Crystal & Symmetry & Method & Result \\
\hline
SrMnF$_{4}$ & I4$_{1}$/a & r2SCAN+U & field gradient Vzz (Sr) -0.51 ×10²¹ V/m²; field gradient's asymmetry (Sr) 0.00; quadrupole coupling size (Sr) 3.79 MHz; highest NQR line (Sr) 0.632 MHz; field gradient Vzz (Mn) 1.67 ×10²¹ V/m²; field gradient's asymmetry (Mn) 0.00 \\
BeCN$_{2}$ & Cm & r2SCAN+rVV10 shifted to the HSE06 gap & refractive index at 589 nm (perpendicular to the bc plane) 1.68; refractive index at 589 nm (along b) 2.20; refractive index at 589 nm (along c) 2.23 \\
TaPt$_{12}$Al$_{3}$ & P4/mmm & r2SCAN meta-GGA & plasma frequency 2.88 eV; rms Fermi velocity 3.28 ×10⁵ m/s; resistivity times mean free path 21.7 ×10⁻¹⁶ Ω m²; lowest plasma frequency 2.54 eV; highest plasma frequency 3.04 eV; resistivity times mean free path along best axis 19.3 ×10⁻¹⁶ Ω m² \\
ordered Ge$_{0.4375}$Si$_{0.5625}$ & P1 & r2SCAN meta-GGA & electron density of states mass 1.2 m_e; effective density of conduction states at 300 K 3.4e+19 per cm³; distance to the next conduction band 0.02 eV; hole mass 0.28 m_e; hole density of states mass 0.70 m_e; effective density of valence states at 300 K 1.5e+19 per cm³ \\
ScMgAuIn & F$\bar{4}$3m & r2SCAN meta-GGA & interband ε2 (0.5 eV) 19; interband ε2 (0.75 eV) 35; interband ε2 (1 eV) 36; interband ε2 (1.25 eV) 22; interband ε2 (1.5 eV) 14; interband ε2 (2 eV) 11 \\
Ca$_{4}$RhAg$_{2}$ & R$\bar{3}$m & r2SCAN meta-GGA & electrons per atom (filled shells, Rh 4d) 9.0; band centre from the Fermi level (filled shells, Rh 4d) -1.58 eV; electrons per atom (filled shells, Ag 4d) 9.9; band centre from the Fermi level (filled shells, Ag 4d) -5.17 eV \\
Hf$_{7}$Co$_{2}$Sn$_{2}$ & Imm2 & r2SCAN meta-GGA & volume 20.4 Å³ per atom \\
ZnScInSe3 & P21/m & r2SCAN+rVV10 & field gradient Vzz (Zn) -2.15 ×10²¹ V/m²; field gradient's asymmetry (Zn) 0.74; quadrupole coupling size (Zn) 6.34 MHz; highest NQR line (Zn) 1.75 MHz; field gradient Vzz (Sc) 0.87 ×10²¹ V/m²; field gradient's asymmetry (Sc) 0.03 \\
C$_{4}$H$_{10}$N$_{2}$S & P2$_{1}$/c & r2SCAN+rVV10 & hole mass (at 7° from c) 1.4 m_e; hole mass (along b) 3.8 m_e; hole mass (at 7° from the normal to the bc plane) 4.8 m_e \\
CoPtF$_{6}$ & P$\bar{3}$1c & r2SCAN+U & formation energy -1.87 eV per atom \\
Ti3SnO8 & Immm & r2SCAN meta-GGA & mean Bader basin volume (Ti) 6.9 Å³; mean Bader basin volume (Sn) 9.6 Å³; mean Bader basin volume (O) 12.5 Å³ \\
Ba$_{2}$RhSn & R3m & r2SCAN+rVV10 & electrons per atom (filled shells, Sn 5p) 3.3; band centre from the Fermi level (filled shells, Sn 5p) -2.17 eV \\
BaHfAs$_{2}$ & P6$_{3}$/mmc & r2SCAN+rVV10 & nearest neighbours (Hf–As) 2.75 Å; nearest neighbours (Ba–As) 3.22 Å \\
SrFePdAl5 & Imm2 & r2SCAN meta-GGA & volume 18.6 Å³ per atom \\
CsAg3Cl6 & P1 & r2SCAN+rVV10 & resistivity times mean free path along worst axis 727 ×10⁻¹⁶ Ω m² \\
Mo$_{2}$Co$_{3}$Ir$_{3}$ & Amm2 & r2SCAN meta-GGA & electrons per atom (filled shells, Mo 4d) 5.3; band centre from the Fermi level (filled shells, Mo 4d) -3.46 eV; electrons per atom (filled shells, Co 3d) 7.7; band centre from the Fermi level (filled shells, Co 3d) -2.41 eV; electrons per atom (filled shells, Ir 5d) 7.8; band centre from the Fermi level (filled shells, Ir 5d) -4.08 eV \\